Calculated properties

When the (001) surface of CdGa2GeO6 [C2/c] (10.5 Å film) is calculated with DFT-LDA (remark: doubtful: it includes the strain energy of another functional's geometry), the surface energy is 1.22 J/m2.